AlZrSc [P4/nmm]; optB86b-vdW; electronic DOS in a window of about ±0.2 eV centered on the Fermi energy: 0.793 states/eV per atom
orthorhombic tin monoselenide [Pnma], -0.8% uniaxial strain along [100]; DFT (LDA); lowest zone-center optical phonon frequency (negative if imaginary): 33.91 cm-1
CuAgB2S4 [I-4], +2.4% biaxial strain in the (100) plane; DFT-HSE06; c-axis length: 9.008 Å; density: 4.288 g/cm^3; average nearest-neighbor distance: 2.072 Å; minimum first-shell coordination distance d_min of S: 1.946 Å; maximum distance from S to its first-shell neighbors: 1.982 Å; out-of-plane strain ε⊥ for the (100) orientation: -2.375 %
AgPd3Zr2 [P4mm]; DFT-r2SCAN; resistivity ρ at 300 K: 9.4 μΩ cm
CsBrF2 [R-3m]; evGW0@r2SCAN; theoretical VBM–CBM gap: 7.45 eV
IrLiK2Cl6 [I4/m]; PET-MAD-S 1.6 (machine-learned potential); lowest zone-center optical phonon frequency (negative if imaginary): 33.95 cm-1
InAlBSb3 [Cm]; MS-B86bl (remark: doubtful: it includes the strain energy of another functional's geometry); E_form: 0.15 eV per atom
FeIr7 [Fm-3m]; DFT-HSE06 (remark: not the ground state); cell volume per atom: 13.9 Å³/atom
CdSbP [P3m1]; rVV10; electronic DOS in a window of about ±0.2 eV centered on the Fermi energy: 0.376 states/eV per atom; G_VRH: 17.90 GPa; Hill Young's modulus EH: 46.55 GPa; elastic stiffness c11: 73.33 GPa; elastic stiffness c12: 17.49 GPa; elastic stiffness c13: 28.14 GPa
RuMn [Pmma]; AM05; electronic DOS in a window of about ±0.4 eV centered on the Fermi energy: 1.077 states/eV per atom
RhZr2 [I4/mcm]; SevenNet-l3i5 (machine-learned potential); cell volume per atom: 20.3 Å³/atom
TeSeO4 [C222_1]; r2SCAN+D3(BJ)-ATM; theoretical VBM–CBM gap: 3.27 eV
delta-SnAu, +1% uniaxial strain along [11-20], other dimensions held; DFT-HSE06; electronic DOS in a window of about ±0.2 eV centered on the Fermi energy: 0.306 states/eV per atom; Fermi velocity averaged over the Fermi surface: 12.59 10⁵ m/s; E_strained − E_unstrained: 0.844 meV/atom; uniaxial stress (tension positive): 1.203 GPa
ReTiSeTe3 [P3m1], on the lattice of TiZrSeTe3; rVV10; electronic DOS in a window of about ±0.2 eV centered on the Fermi energy: 0.730 states/eV per atom
AlInNi2Pd2Ti2 [P-4m2]; DFT-HSE06; E_form: -0.63 eV per atom
SnZr2N [R-3m]; mBEEF; electronic DOS in a window of about ±0.2 eV centered on the Fermi energy: 0.457 states/eV per atom; Fermi velocity averaged over the Fermi surface: 6.081 10⁵ m/s
ZnLuCa [I4mm]; DFT-PBEsol; E_form: -0.13 eV per atom
PdIn2 [Fm-3m]; PET-OMAD-S (machine-learned potential); bulk elastic modulus: 82 GPa
MgLiKS2 [I-4m2]; DFT-PBEsol; theoretical VBM–CBM gap: 3.07 eV
Al3In3P5N [P3m1]; DFT-PBEsol; lowest zone-center optical phonon frequency (negative if imaginary): 38.61 cm-1
Al8YSc3 [P3m1]; PET-OMat-S (machine-learned potential); elastic stiffness c44: 62.91 GPa; isotropic Poisson ratio (VRH): 0.192; longitudinal wave speed cL in a polycrystal: 7.249 km/s; aggregate shear-wave velocity VS: 4.476 km/s; θD^el: 553.2 K
Rh2CuGe [Fm-3m]; RPA@r2SCAN; E_form: -0.41 eV per atom
Rh2BaGe2 [I4/mmm]; DFT-PBEsol; density: 7.943 g/cm^3; average nearest-neighbor distance: 2.624 Å; cell length a: 4.171 Å; c-axis length: 11.74 Å; average distance from the Rh site to its 4 nearest neighbors: 2.430 Å
InNi2Sn [P4/mmm]; DFT-PBEsol; electronic DOS in a window of about ±0.2 eV centered on the Fermi energy: 0.328 states/eV per atom; Fermi velocity averaged over the Fermi surface: 7.278 10⁵ m/s; G_VRH: 33.92 GPa; Hill Young's modulus EH: 93.68 GPa; elastic stiffness c11: 183.3 GPa; elastic stiffness c12: 97.22 GPa